First-principles data

beryllium-doped ZrO2, monoclinic P21/c polymorph, 3.12% cation-site substitution, 1.56% of O sites vacant as compensation, epitaxially strained to the (111) plane of the polar phase at 0% biaxial strain, in its own lowest-energy orientation, single Zr31BeO63 SQS by HSE06 on r²SCAN+rVV10 geometries (remark: not checked against measurements; the monoclinic phase is strongly distorted) -> energy relative to the polar orthorhombic Pca2_1 film 9.6 meV per formula unit
tetragonal Hf0.5Zr0.5O2:Ti (P42/nmc, Ti at 12.5% of cations), epitaxially strained to the (001) plane of the polar phase at 0% biaxial strain, in its own lowest-energy orientation, single Hf14Zr14Ti4O64 SQS by GGA-PBEsol (remark: the same calculation in r2SCAN+rVV10 missed its lab check; the tetragonal cell is distorted, and is tetragonal only on average) -> energy relative to the polar orthorhombic Pca2_1 film 24.7 meV per formula unit
strontium-doped Hf0.5Zr0.5O2 in the polar Pca2_1 phase, Sr on 6.25% of cation sites with compensating V_O on 3.12% of O sites, epitaxially strained to the (111) plane of the polar phase at 0% biaxial strain, in its own lowest-energy orientation, single Hf15Zr15Sr2O62 SQS by r²SCAN (remark: not checked against measurements) -> energy relative to the polar orthorhombic Pca2_1 film 0.0 meV per formula unit
Be-doped tetragonal (P42/nmc) Hf0.5Zr0.5O2 with Be on 3.12% of cation sites and compensating vacancies on 1.56% of O sites, epitaxially strained to the (111) plane of the polar phase at +2% biaxial strain, in its own lowest-energy orientation, single Zr16Hf15BeO63 SQS by LDA (remark: the same calculation in r2SCAN+rVV10 missed its lab check; the tetragonal cell is distorted, and is tetragonal only on average) -> energy relative to the polar orthorhombic Pca2_1 film -14.9 meV per formula unit
gallium-doped ZrO2 in the polar Pca2_1 phase, Ga on 6.25% of cation sites with compensating V_O on 1.56% of O sites, epitaxially strained to the (111) plane of the polar phase at +3% biaxial strain, in its own lowest-energy orientation, single Zr30Ga2O63 SQS by HSE06 on r²SCAN+rVV10 geometries (remark: not checked against measurements; the polar phase is strongly distorted; the best-oriented polar phase is strongly distorted) -> energy relative to the polar orthorhombic Pca2_1 film 0.0 meV per formula unit
lanthanum-doped ZrO2 in the polar Pca2_1 phase, La on 6.25% of cation sites with compensating V_O on 1.56% of O sites, epitaxially strained to the (001) plane of the polar phase at +2% biaxial strain, in its own lowest-energy orientation, single Zr30La2O63 SQS by HSE06 on r²SCAN+rVV10 geometries (remark: not checked against measurements) -> energy relative to the polar orthorhombic Pca2_1 film -14.4 meV per formula unit
tetragonal (P42/nmc) HfO2 with Gd on 12.5% of the cation sites and compensating vacancies on 3.12% of the O sites, clamped to the polar phase's (001) plane at +2% biaxial strain, in its own lowest orientation, one quasi-random Hf28Gd4O62 cell by LDA (remark: the same calculation in r2SCAN+rVV10 missed its lab check; the tetragonal cell is distorted, and is tetragonal only on average) -> energy relative to the polar orthorhombic Pca2_1 film -5.0 meV per formula unit
lutetium-doped Hf0.5Zr0.5O2 in the polar Pca2_1 phase, Lu on 6.25% of cation sites with compensating V_O on 1.56% of O sites, epitaxially strained to the (111) plane of the polar phase at 0% biaxial strain, in its own lowest-energy orientation, single Hf15Zr15Lu2O63 SQS by HSE06 on r²SCAN+rVV10 geometries (remark: not checked against measurements) -> energy relative to the polar orthorhombic Pca2_1 film 0.0 meV per formula unit
polar orthorhombic (Pca21) HfO2 with Y on 6.25% of the cation sites and Nb on 6.25% of the cation sites, clamped to the polar phase's (001) plane at -2% biaxial strain, in its own lowest orientation, one quasi-random Hf28Y2Nb2O64 cell by HSE06 on r²SCAN+rVV10 geometries (remark: not checked against measurements) -> energy relative to the polar orthorhombic Pca2_1 film -32.0 meV per formula unit
Er-doped tetragonal (P42/nmc) ZrO2 with Er on 6.25% of cation sites and compensating vacancies on 1.56% of O sites, epitaxially strained to the (111) plane of the polar phase at -2% biaxial strain, in its own lowest-energy orientation, single Zr30Er2O63 SQS by GGA-PBEsol (remark: the same calculation in r2SCAN+rVV10 missed its lab check) -> energy relative to the polar orthorhombic Pca2_1 film -17.1 meV per formula unit
aluminum-doped Hf0.5Zr0.5O2, monoclinic P21/c polymorph, 6.25% cation-site substitution, 1.56% of O sites vacant as compensation, epitaxially strained to the (001) plane of the polar phase at +1% biaxial strain, in its own lowest-energy orientation, single Hf15Zr15Al2O63 SQS by r²SCAN (remark: not checked against measurements) -> energy relative to the polar orthorhombic Pca2_1 film -50.5 meV per formula unit
barium-doped ZrO2, monoclinic P21/c polymorph, 6.25% cation-site substitution, 3.12% of O sites vacant as compensation, epitaxially strained to the (001) plane of the polar phase at -2% biaxial strain, in its own lowest-energy orientation, single Zr30Ba2O62 SQS by r²SCAN (remark: not checked against measurements) -> energy relative to the polar orthorhombic Pca2_1 film -17.0 meV per formula unit